DFT results

| compound | symmetry | case | theory | result |
|---|---|---|---|---|
| MgGeSe3 | R-3 | - | PBEsol | near-Fermi-level density of states (DOS, window half-width ≈ 0.4 eV) 0.247 states/eV per atom |
| FeV2 | P-3m1 | at a pressure of 2.5 GPa | MACE-MPA-0 (machine-learned potential) | lowest zone-center optical phonon frequency (negative if imaginary) 193.0 cm-1 |